Computed values

Task: estimate the rev-vdW-DF2 result for the reaction Mo((CH3)3CN)(N(CH3)2)2* → Mo(N(CH3)2)2* + (CH3)3CN* on Mo(111) (remark: this method missed its lab check).
Answer: activation barrier from the adsorbed reactant 0.37 eV

Q: What does r²SCAN+rVV10//rev-vdW-DF2 give for the reaction Ru(dmbd)* → Ru* + dmbd* on Ru(10-11) (dmbd: 2,3-dimethylbutadiene) (remark: the same calculation in rev-vdW-DF2 missed its lab check; an earlier saddle may be higher)?
A: The activation barrier from the adsorbed reactant is 0.46 eV.